zinc-blende GaAs [F-43m], Ga on As's site next to S on As's site, charge 0, spin 1/2, about C1 symmetry, nucleus: S with 4 Ga at 2.43 to 2.52 Å, part of the defect, 4.06 Å from the atom with the most spin
functional: PBEsol on HSE06 geometries
remark: sensitive to the k-mesh
CQ(³³S): 4.70 MHz
net unpaired spin inside the atomic Voronoi polyhedron: 0.001 electrons

monoclinic HfO2 [P21/c], Ba on Hf's site next to S on O's site, charge +1, spin 1/2, on the O site with 3 Hf at a mean 2.08 Å, about C1 symmetry, nucleus: S with 2 O at 1.66 to 2.02 Å, 3 Hf at 2.48 to 3.21 Å and 1 Ba at 2.84 Å, part of the defect and with the most spin
functional: r2SCAN on HSE06 geometries
remark: this charge is never the stable one; the sign means little, as η is near 1
CQ(³³S): -46.9 MHz

4H-SiC [P63mc], S on C's site next to Ti on Si's site, 4H polytype, charge 0, spin 1, on the quasi-cubic site of C and the quasi-cubic site of Si, about C3v symmetry, nucleus: S with 3 Si at 2.16 to 2.17 Å and 1 Ti at 2.31 Å, part of the defect, 2.31 Å from the atom with the most spin
functional: DD-PBE0 on HSE06 geometries
CQ(³³S): 9.53 MHz
net unpaired spin inside the atomic Voronoi polyhedron: 0.118 electrons

α-quartz silicon(IV) oxide, V_Si-S_O pair, charge +1, spin 1/2, about C1 symmetry, nucleus: S with 2 O at 1.57 to 1.59 Å, part of the defect and with the most spin
functional: r2SCAN on HSE06 geometries
remark: this charge is never the stable one; the sign means little, as η is near 1
CQ(³³S): 36.9 MHz

wurtzite aluminium nitride, Sc_Al-S_N pair, charge 0, spin 1/2, about Cs symmetry, nucleus: S with 3 Al at 2.19 Å and 1 Sc at 2.39 Å, part of the defect, 2.39 Å from the atom with the most spin
functional: r2SCAN on HSE06 geometries
CQ(³³S): 4.54 MHz
net unpaired spin inside the atomic Voronoi polyhedron: 0.079 electrons